Computed values

In₂O₃:Mn (Ia-3, [Mn] = 9.5×10²⁰ cm⁻³, 3.12% of In sites), periodic array of neutral dopants, site beside 6 O, at the undoped r2SCAN lattice, site symmetry 2, no spin-orbit coupling
functional: LAK on r2SCAN geometries
remark: not checked against measurements; another form is close in energy, and other methods may prefer it
calculated centroid of the second-lowest majority-spin Mn-d-derived gap state relative to E_VBM: 1.04 eV
calculated bottom of the second-lowest majority-spin Mn d level in the gap (above the valence band edge): 1.02 eV
calculated top of the second-lowest majority-spin Mn d level in the gap (above the valence band edge): 1.05 eV
second-lowest majority-spin Mn-d gap level occupancy: 100 %
share on Mn of the second-lowest majority-spin Mn d level in the gap: 50 %